Calculations on Y5Zr3N8 (R-3m) with BLYP yield a calculated band gap of 0.00 eV.